| Compound | Space group | Case | Method | Result |
|---|---|---|---|---|
| PbSrHfSnO6 | Pmmm | at 6 GPa | PBE | unit-cell edge length a 4.106 Å; unit-cell parameter b 5.760 Å; c-axis lattice parameter 5.770 Å; mass density 8.373 g cm⁻³; mean nearest-neighbor separation 2.205 Å; minimum distance from O to its nearest neighbors 2.030 Å |
| TiGeSi | Fdd2 | at 1.5 GPa | LDA | electronic density of states near the Fermi level (within about 0.2 eV) 0.374 states/eV per atom |